Computed values

| Formula | Case | Functional | Result |
|---|---|---|---|
| the reactant complex of the gas-phase ligand exchange SiF2(CH3)2 + Al(CH3)3 → SiF(CH3)3 + Al(CH3)2F | singlet | ωB97X-D3(BJ) | S − S(separated reactants) at 298 K and 1 bar -157.3 J/(mol K); Hirshfeld charge of the first reactant fragment 0.22 e |
| product complex of the gas-phase reaction MoH2Cp2 + Si(NH2)4 → MoH2(NH2)Cp + Si(NH2)3(cyclo[CHCHCHCHCH]) | singlet; second reactant: a molecular model of an amino group; surface modeled: silicon nitride | ωB97X-D3(BJ) | S − S(separated reactants) at 298 K and 1 bar -153.7 J/(mol K); d(Mo–N) of the additional bond between the reactants 2.33 Å; Mayer bond order of the extra molybdenum–nitrogen bond connecting the two reactant fragments 0.33; Hirshfeld charge of the first reactant fragment -0.08 e |